Calculated properties

Σ17 (410)[001] symmetric tilt grain boundary in rock-salt ZrN
functional: DFT-r2SCAN
shortest N-N distance: 2.99 Å
shortest N-Zr distance: 2.10 Å
shortest Zr-Zr distance: 3.04 Å

clean Ru(0001), reaction Ru(chd)(CO)3 → Ru(chd)(CO)2* + CO* (Ru(chd)(CO)3 = tricarbonyl(1,3-cyclohexadiene)ruthenium), 1.01 nm² cell, gas at 10 Pa
functional: transition-state theory on optB88-vdW//r2SCAN+rVV10
remark: r2SCAN+rVV10 missed its lab check on sticking probabilities
Arrhenius activation energy of the reaction from the adsorbed state (250 °C): 0.06 eV
log10 of the rate constant of the reaction from the adsorbed state in s⁻¹ (250 °C): 12.4
log10 of the reverse rate constant in s⁻¹ (250 °C): 4.4
log10 of the reaction probability per collision (250 °C): 0.0

β-Ga2O3 [C2/m], N on O's site next to a vacancy of O, charge +1, on the Ga site with 4 O at 1.84 to 1.87 Å, the O site with 4 Ga at 1.87 to 2.08 Å and the O site with 4 Ga at 1.87 to 2.08 Å
functional: DFT-r2SCAN
Bader charge of O (one atom 2.7 Å from the defect's centre): -1.29 e
Bader charge of O (mean over 2 atoms 2.9 Å from the defect's centre): -1.29 e
Bader charge of Ga (one atom 3.1 Å from the defect's centre): 1.95 e
Bader charge of O (mean over 2 atoms 3.3 Å from the defect's centre): -1.29 e
Bader charge of Ga (one atom 3.5 Å from the defect's centre): 1.95 e
Bader charge of O (one atom 4.1 Å from the defect's centre): -1.31 e

Ta(NH2) adsorbed on N-terminated ε-TaN(10-11)
functional: rev-vdW-DF2
shortest bond from adsorbate Ta to surface N: 1.98 Å
shortest bond from adsorbate Ta to surface Ta: 2.78 Å
shortest bond from adsorbate N to surface Ta: 2.42 Å
Ta-N bond length within the adsorbate: 2.09 Å
N-H bond length within the adsorbate: 1.02 Å

BPSG oxide with atomic ratios B/Si = 3/14 and P/Si = 2/14 (simulation cell Si28B6P4O75), reaction B-O + HF → B-F + H-O of one molecule with one B-O bond, at one 1.36 Å bond picked as typical, with the attacked B bonded to 3 O, and the leaving O to 1 B and 1 Si at an angle of 127° to the bond, before the molecule comes
functional: r2SCAN+rVV10
remark: the glass is a bond-switching model
Bader charge of the attacked B: 2.42 e
Bader charge of the leaving O: -1.62 e

gaseous Zn(acac)2(thf), acac: acetylacetonato, thf: tetrahydrofuran
functional: PBE0-D3(BJ)
dipole moment: 1.53 D
HOMO energy: -6.35 eV
theoretical HOMO-LUMO gap: 5.34 eV
zero-point energy: 904.3 kJ/mol
standard entropy at 298 K: 695 J/(mol K)
harmonic wavenumber of the strongest infrared band: 1654 cm-1

ScAl7N8 [Cm], interstitial P, an ordered alloy
functional: DFT-r2SCAN
remark: this charge state isn't settled
distance from the P atom to its nearest neighbour, N (charge +3): 1.67 Å
distance from the P atom to its nearest neighbour, N (charge 0): 1.66 Å
distance from the P atom to its nearest neighbour, N (charge -1): 1.66 Å

in-layer Co interstitial defect in free-standing ML 2H-MoTe2
functional: DFT-HSE06
remark: not checked against measurements
binding energy of the free neutral atom to the sheet (positive if bound): 1.79 eV

aqueous [Si(C2H3O2)2(OH)3]⁻ ion, trigonal bipyramidal, singlet, ligand bound by 2 carboxyl O; ligand, in any protonation state: acetate
functional: B3LYP-D4/C-PCM with no outer waters
O-H bond length of the most positive H: 0.968 Å
zero-point energy: 386.3 kJ/mol
coordination number of Si: 5

hydroxylated (111) surface of bixbyite-type In2O3, bearing 3.4 bridging OH groups per square nanometre, reaction O-H* + ZnMe2 → O-ZnMe* + CH4 (first ligand exchange), 1.78 nm² cell
functional: r2SCAN+rVV10
zero-point correction to the activation barrier (from an intermediate): -0.14 eV
zero-point correction to the transition-state energy (relative to the separated reactants): -0.07 eV
zero-point correction to the adsorption energy before reaction: 0.03 eV
zero-point correction to the reaction energy (from the separated reactants to the separated products): 0.03 eV

H adatom on Ir(111) precovered with 15.5 Si atoms per nm², 1.61 nm² cell
functional: r2SCAN+rVV10//rev-vdW-DF2
remark: the same calculation in rev-vdW-DF2 missed its lab check on clean surfaces; the clean surface's cell may differ in width
change in adsorption energy from the clean surface (positive if weaker): 0.41 eV

non-crystalline In-Zn oxide of metal composition In:Zn = 1:5, O atom (bonded to 1 In and 3 Zn; 2.52 Å from the defect) at an O vacancy holding two H (charge 0; as two H on metals; the missing O was bonded to 3 In; nearest metals In at 2.0 Å, In at 2.3 Å, In at 2.8 Å, Zn at 3.5 Å and Zn at 3.6 Å)
functional: HSE06 on r2SCAN geometries
remark: such values missed their lab check; a learned potential made the glass
quadrupole coupling C_Q of ¹⁷O: -2.21 MHz

InSb [F-43m], slip by 1/2[1-10] on (111), in the shuffle set, under 3% tensile strain along the plane's normal, counting the work against that constant stress
functional: HSE06 on r2SCAN geometries
remark: not checked against measurements; the cell has little or no gap
unstable stacking fault energy (relaxed only along the normal): 791 mJ/m²

gas-phase dissociative ionization e⁻ + tBuCOOH → CH3C(CH2)(CH3)C(O)OH + H⁺ + 2 e⁻, parent molecule: pivalic acid
functional: CCSD(T)//ωB97X-D3(BJ)
thermochemical threshold energy at 0 K: 17.95 eV

α-Al2O3(0001) hydroxylated to 15.3 bridge-bonded OH per nm², ordered monolayer of the silanetriol C11H26O4Si (O-H* + R-Si(OH)3 → O-Si(OH)2R* + H2O, R = 11-hydroxyundecyl), 5.11 molecules per nm², 1 per cell
functional: rev-vdW-DF2
remark: this kind of calculation missed its lab check; such changes were mostly too negative; the silanes aren't cross-linked
change in work function on coating (the step in the vacuum level, with no band bending): 1.72 eV

Si-I, Pt–O complex (Pt(Si)–O(i)), charge +1, spin 1/2, about Cs symmetry, nucleus: Si with 4 Si at 2.35 to 2.37 Å, 6.03 Å from the atom with the most spin, mean of 2 alike
functional: r2SCAN on HSE06 geometries
remark: probably depends on the cell's size
net spin on the atom (in its Voronoi cell): 0.019 electrons